DFT results

In2Ga2STe3 in R3m, No. 160, (11-20) surface plane, 6.2 Å thick
functional: DFT (PBEsol)
conduction band minimum below the vacuum level: 4.32 eV

NbMo2Pt4Al4 in Cm, No. 8, neutral vacancy on the Pt sublattice (V_Pt) (next to 2 Al, 2 Mo, 2 Nb and 6 Pt), 33 atoms per supercell, pure elements as reference
functional: vdW-DF3-opt1
remark: doubtful: it includes the strain energy of another functional's geometry
E_f: 2.24 eV

Ru3NiAl6 in Amm2, No. 38
functional: DFT (PBEsol)
ΔH_f: -0.63 eV atom⁻¹

ScMnFe4 in F-43m, No. 216
functional: HSE06 hybrid DFT
density of states within about 0.4 eV of the Fermi energy: 0.608 states/eV per atom
spin polarization P close to the Fermi level: -52.95 %
maximum spin magnetic moment on a single atom: 4.180 μ_B